Compound	System	Theory	Remark	Result
gaseous CH3CH2CHCH2	-	PBE0-D3(BJ)	-	smallest C-H internuclear separation 1.080 Å; d_max(C-H) 1.10 Å; nearest-neighbor C-C distance 1.330 Å; longest C-C bond length 1.52 Å
gaseous HMe-amd	HMe-amd: N,N'-dimethylacetamidine	PBE0-D3(BJ)	-	smallest C-H internuclear separation 1.090 Å; d_max(C-H) 1.10 Å; smallest C-N internuclear separation 1.270 Å; d_max(C-N) 1.44 Å; C-C distance 1.50 Å; N-H bond distance 1.00 Å
gaseous CF3OCH3⁻	doublet, in loosely held pieces, anion of: methyl trifluoromethyl ether	ωB97X-D3(BJ)	-	minimum interatomic separation between C and H 1.083 Å; minimum interatomic separation between C and O 1.223 Å; minimum interatomic separation between C and F 1.422 Å
gaseous CH3Br⁻	doublet, in loosely held pieces, anion of: bromomethane	ωB97X-D3(BJ)	-	minimum interatomic separation between C and H 1.083 Å; r(C-Br) 3.893 Å
gaseous (SiMe2OMe)2O⁻	doublet, in loosely held pieces, anion of: 1,3-dimethoxytetramethyldisiloxane	ωB97X-D3(BJ)	the ion is at best metastable	minimum interatomic separation between C and H 1.095 Å; minimum interatomic separation between C and O 1.423 Å; minimum interatomic separation between Si and O 1.567 Å; minimum interatomic separation between Si and C 1.872 Å
gaseous tBuBr⁺	doublet, in loosely held pieces, cation of: tert-butyl bromide	ωB97X-D3(BJ)	-	minimum interatomic separation between C and H 1.098 Å; shortest C-C distance 1.471 Å; minimum interatomic separation between C and Br 3.045 Å
gaseous Hdmpd	Hdmpd: 2,4-dimethyl-1,3-pentadiene, dmpd: 2,4-dimethylpentadienyl	PBE0-D3(BJ)	-	smallest C-H internuclear separation 1.080 Å; d_max(C-H) 1.09 Å; nearest-neighbor C-C distance 1.330 Å; longest C-C bond length 1.50 Å
gaseous CpH	-	PBE0-D3(BJ)	-	smallest C-H internuclear separation 1.080 Å; d_max(C-H) 1.10 Å; nearest-neighbor C-C distance 1.340 Å; longest C-C bond length 1.49 Å
gaseous CH3C(CH2)NC(CH3)NC(CH3)CH3	-	PBE0-D3(BJ)	-	smallest C-H internuclear separation 1.080 Å; d_max(C-H) 1.09 Å; nearest-neighbor C-C distance 1.330 Å; longest C-C bond length 1.50 Å; smallest C-N internuclear separation 1.270 Å; d_max(C-N) 1.40 Å